Calculated properties

When Au2NaAg5 [No. 65] is calculated with PBEsol, the average bond length from Na to its 12 closest atoms is 2.897 Å.
We ran AK13 on Cd2Zn2STe2Se [No. 6] and found that its one-third of the trace of the high-frequency dielectric tensor is 6.031 and its polarization-averaged long-wavelength refractive index is 2.456.
When TeAsI [No. 156] is calculated with SCAN+rVV10, the computed energy band gap is 1.1 eV.
We ran PET-OMat-S (machine-learned potential) on TiGaAs [P4/nmm] and found that its atomic volume is 17 Å³/atom.
We ran HSE06 on Rb2Ga2Br5Cl [No. 1] and found that its computed energy band gap is 4.3 eV.
We ran PET-MAD-S 1.6 (machine-learned potential) on In2Al3P2As3 [R3m] and found that its Voigt–Reuss–Hill shear modulus is 35.54 GPa, its Hill-averaged Young's modulus is 90.45 GPa, its C11 is 119.3 GPa, its C12 is 42.75 GPa, its C13 is 34.59 GPa and its C33 is 134.4 GPa.
When ScZnCoGa [F-43m] is calculated with r2SCAN, the density of states within about 0.2 eV of the Fermi energy is 0.710 states/eV per atom, the Fermi-surface average of vF is 3.502 10⁵ m/s, the Drude plasma energy ħω_p averaged over directions is 4.218 eV and the product of resistivity and electron mean free path, averaged over directions is 10.83 10⁻¹⁶ Ω m².
We ran r2SCAN+rVV10 on Zn2STe [No. 160] (shear strain of +1.8% between the [0001] and [1-100] directions) and found that its strain energy is 0.589 meV per atom and its τ is 0.446 GPa.